DFT results

AlPS$_{3}$Se (No. 1) by DFT-PBEsol → bulk modulus 23 GPa
Al4AsSbBi2 (P2/m) by PET-MAD-S 1.6 (machine-learned potential) → bulk modulus 62 GPa